First-principles data

[HSE06] InO₆Sr₂U in P2₁/c: computed least direct gap = 3.90 eV
[r²SCAN+rVV10] C₅H₅N₆NaO in P2₁/c: nearest neighbours (O–H) = 0.98 Å, nearest neighbours (C–H) = 1.08 Å, nearest neighbours (N–N) = 1.32 Å, nearest neighbours (C–N) = 1.33 Å, nearest neighbours (Na–O) = 2.36 Å